DFT results

r2SCAN+D3(BJ) predicts that a sheet of TiCl3 (space group C2/c) (2 layers) has an average nearest-neighbor distance of 2.413 Å, a geometric thickness (center to center of the outermost atoms) of 8.649 Å and an average spacing between neighboring layers of 5.852 Å.
PBEsol gives Zr-site Sc in CuGeZr (space group Pnma) (1/8 substitution) a substitutional energy of 0.0 eV.